CdLi2Cl4 (space group #65) was studied in TASK, where its calculated smallest vertical gap minus fundamental gap at the TASK level equals 0.04 eV. Within TASK, α-ZrNCl (space group Pmmn) is found to have a calculated smallest vertical gap minus fundamental gap at the TASK level of 0.00 eV. KTcO4 (potassium tetraoxotechnetate(VII)) (space group #62) was studied in TASK, where its calculated smallest vertical gap minus fundamental gap at the TASK level equals 0.00 eV. Within TASK, tetragonal zirconium oxide sulfide is found to have a calculated smallest vertical gap minus fundamental gap at the TASK level of 0.00 eV. YTeBr (space group #59) was studied in TASK, where its calculated smallest vertical gap minus fundamental gap at the TASK level equals 0.21 eV. Within TASK, Si (elemental silicon) is found to have a calculated smallest vertical gap minus fundamental gap at the TASK level of 1.75 eV. TaYON2 (space group #9) was studied in TASK, where its calculated smallest vertical gap minus fundamental gap at the TASK level equals 0.09 eV. Within TASK, CdSr3F8 (space group #221) is found to have a calculated smallest vertical gap minus fundamental gap at the TASK level of 0.15 eV. full-Heusler TiRu2Si was studied in TASK, where its calculated smallest vertical gap minus fundamental gap at the TASK level equals 0.42 eV. Within TASK, delafossite copper aluminum dioxide (space group #166) is found to have a calculated smallest vertical gap minus fundamental gap at the TASK level of 0.61 eV. YWN3 (space group R3c) was studied in TASK, where its calculated smallest vertical gap minus fundamental gap at the TASK level equals 0.08 eV. Within TASK, ZnIn2Al2O7 (space group R3m) is found to have a calculated smallest vertical gap minus fundamental gap at the TASK level of 0.00 eV. SnHgCl6 (space group #148) was studied in TASK, where its calculated smallest vertical gap minus fundamental gap at the TASK level equals 0.15 eV.